DFT results

oxygen vacancy (V_O) close to the interface between amorphous HfO<sub>2</sub> and amorphous InGaZnO<sub>4</sub>, distance to interface 2 = 3.3 Å, in a-HfO<sub>2</sub>, Hf coordination number 4 by TASK (remark: one site in one model; shallow levels aren't counted; a lower structure may be missing) → stable charge across the gap of amorphous InGaZnO4 2 e
near-interface W_Ga plus F in an a-Al<sub>2</sub>O<sub>3</sub>/a-InGaZnO<sub>4</sub> stack, within non-crystalline InGaZnO<sub>4</sub>, 6.7 Å from interface no. 1 by HISS (remark: one site in one model; shallow levels aren't counted; includes a wider rearrangement of the stack) → stable charge across the gap of amorphous InGaZnO4 2 e
Ge on Ga's site with added H near the interface of amorphous SiO2 on amorphous InGaZnO4, 2.5 Å into the amorphous InGaZnO4 from interface 1 by r2SCAN (remark: one site in one model; shallow levels aren't counted) → stable charge across the gap of amorphous InGaZnO4 2 e